Computed values

crystal  space group  case  functional  WF [eV]
CoNiCu3  -  film, in (11-20) orientation,, ~7 Å thick, outermost Co replaced by Pt  BLYP  4.0
RhPt2Zn3(101)  P4/mmm  11.4 Å thin film  BEEF-vdW  4.8
Hf2MoPd(110)  P4/mmm  9.3 Å thin film  GGA-PBEsol  4.3
Pd3Ag(0001)  P6_3/mmc  4.6 Å thin film  r²SCAN  5.0
TiCuB(001)  Cmcm  7.5 Å thin film  BLYP  3.7
RhSn4(101)  P4/nbm  8.5 Å thin film  r²SCAN+SOC  4.4
Ba4Sr3Ca2(100)  C2/m  9.0 Å thin film  HISS+SOC  2.3
LaNiGe2(001)  Cmcm  4.2 Å thin film  SG4  3.7